Simulation summary

When an ordered monolayer of the phosphonic acid C18H39O3P (R-PO(OH)2 → RPO3H* + ½ H2, R = octadecyl) on unmodified copper (111) (areal density 5.21 nm⁻², 2-molecule supercell) is calculated with r²SCAN+rVV10 on rev-vdW-DF2 geometries (remark: not checked against measurements), the monolayer formation energy per molecule from the uncoated substrate and the vapor (negative values favorable) is -3.12 eV and the work function of the bare surface is 4.95 eV.

We ran optB88-vdW on rev-vdW-DF2 geometries on an ordered monolayer of the thiol C2H6S (R-SH → RS* + H*, R = ethyl, H* on a surface anion) on bare α-Al2O3(0001) (5.11 molecules per nm², 1 per cell) (remark: not checked against measurements) and found that its monolayer formation energy per molecule from the uncoated substrate and the vapor (negative values favorable) is -1.68 eV.

We ran BEEF-vdW on rev-vdW-DF2 geometries on an ordered monolayer of the carboxylic acid C12H24O2 (R-COOH → RCOO* + H*, R = undecyl, H* on a surface anion) on adsorbate-free monoclinic HfO<sub>2</sub>(-111) surface (areal density 2.29 nm⁻², 1-molecule supercell) (remark: not checked against measurements) and found that its monolayer formation energy per molecule from the uncoated substrate and the vapor (negative values favorable) is -2.78 eV.

We ran BEEF-vdW on rev-vdW-DF2 geometries on an ordered monolayer of the phosphonic acid C11H25O3P (R-PO(OH)2 → RPO3H* + ½ H2, R = undecyl) on unmodified molybdenum (110) (areal density 4.09 nm⁻², 2-molecule supercell) (remark: not checked against measurements) and found that its monolayer formation energy per molecule from the uncoated substrate and the vapor (negative values favorable) is -2.91 eV and its work function of the bare surface is 4.80 eV.